{"formula": "stannite-type CuZn2GaS4", "case": "V(Zn)[0] center, zinc-rich environment", "xc": "r²SCAN", "remark": "ends as Cu on Zn's site beside a vacancy of Cu", "energy of formation [eV]": 2.44}
{"formula": "Na3Cd3OsO8", "sg": "R-3m", "case": "189Os Mössbauer spectrum", "xc": "r²SCAN", "Os quadrupole coupling constant [mm/s]": 10.54, "Os-site V_zz [×10²¹ V/m²]": 14.8, "(V_xx − V_yy)/V_zz at the Os site": 0.00}
{"formula": "KVOF4", "sg": "P21/c", "xc": "r²SCAN", "hole polaron coupling constant (Froehlich alpha)": 20.6}
{"formula": "Ca2Ir2Si2C", "sg": "#12", "case": "193Ir Mössbauer parameters", "xc": "r²SCAN", "quadrupole splitting ΔE_Q of Ir [mm/s]": -2.22, "Ir-site V_zz [×10²¹ V/m²]": -14.0, "(V_xx − V_yy)/V_zz at the Ir site": 0.40}
{"formula": "BaHfN2", "sg": "#129", "case": "N(i) center", "xc": "r2SCAN with HSE06 band edges", "remark": "further charges may be stable", "classical barrier for electron capture by multiphonon emission at a center of charge +1 [eV]": 0.20}
{"formula": "Cu2AuSbS4", "sg": "I-42m", "case": "holes", "xc": "HSE06 + spin-orbit coupling", "thermoelectric power (TEP) at 600 K with doping of 1e+18 per cubic centimetre [μV K⁻¹]": 59, "thermoelectric power (TEP) at 600 K with doping of 1e+19 per cubic centimetre [μV K⁻¹]": 412, "thermoelectric power (TEP) at 600 K with doping of 1e+20 per cubic centimetre [μV K⁻¹]": 252, "thermoelectric power (TEP) at 600 K with doping of 1e+21 per cubic centimetre [μV K⁻¹]": 109}
{"formula": "CaLaPtGe2", "sg": "C2/m", "xc": "r²SCAN", "Pt-site V_zz [×10²¹ V/m²]": 41.2, "(V_xx − V_yy)/V_zz at the Pt site": 0.18}
{"formula": "Co6Ge2C", "sg": "#123", "xc": "r2SCAN + spin-orbit coupling", "local orbital moment on Ge for spin quantisation along the c axis [Bohr magnetons]": -0.002, "local orbital moment on C for spin quantisation along the c axis [Bohr magnetons]": 0.006, "Ge orbital magnetic moment (spin quantization axis along a) [Bohr magnetons]": 0.001, "C orbital magnetic moment (spin quantization axis along a) [Bohr magnetons]": -0.005}
{"formula": "Sr3CoTaO7", "sg": "#41", "xc": "r2SCAN+U", "Co spin moment magnitude (with SOC) [Bohr magnetons]": 2.85}
{"formula": "Fm-3m PbSe(100) on R-3m NiBr2(0001)", "xc": "r2SCAN+rVV10 with HSE06 band edges", "remark": "this method missed its lab check", "ΔE_c (PbSe relative to NiBr2) [eV]": -0.75}
{"formula": "USb2O6", "sg": "#12", "xc": "GW (G0W0 from r2SCAN)", "theoretical E_g^dir [eV]": 2.93, "theoretical band gap in the presence of spin-orbit coupling [eV]": 2.75, "theoretical spin-orbit-corrected direct band-gap energy [eV]": 2.75}
{"formula": "Y3Mg3RhAu2", "sg": "P-62m", "case": "197Au Mössbauer spectrum", "xc": "r²SCAN", "quadrupole splitting ΔE_Q of Au [mm/s]": 0.76, "Au-site V_zz [×10²¹ V/m²]": 7.18, "(V_xx − V_yy)/V_zz at the Au site": 0.00}